DFT results

Sc₄Co₂CuGa in R3̄m was studied in r2SCAN, where its site moments (Co) equals 1.52 μB, its site moments (Cu) equals -0.04 μB and its site moments (Ga) equals 0.03 μB. BaPu(PO4)2 in C2/m was studied in r²SCAN+U, where its site moments (Pu) equals 3.54 μB. K₂CuMnBr₆ in I4/m was studied in r²SCAN+U+rVV10, where its site moments (Cu) equals -0.43 μB and its site moments (Mn) equals 4.42 μB. Within r2SCAN, ZnNiCr4Se8 in F-43m is found to have a site moments (Ni) of -1.31 μB and a site moments (Cr) of 2.87 μB. PuMg2Sb2 in P-3m1 was studied in r²SCAN+rVV10, where its site moments (Pu) equals 5.44 μB and its site moments (Sb) equals -0.04 μB. Within r2SCAN, Li₃ScU₂Se₆ in C2/m is found to have a site moments (Sc) of 0.13 μB and a site moments (U) of 2.60 μB. CrNi₃Sb₄ in P3̄m1 was studied in r2SCAN, where its site moments (Cr) equals 3.36 μB. Cu₂Mn₃TiS₈ in R3̄m was studied in r2SCAN, where its site moments (Cu) equals -0.12 μB, its site moments (Mn) equals 3.60 μB and its site moments (Ti) equals 0.28 μB.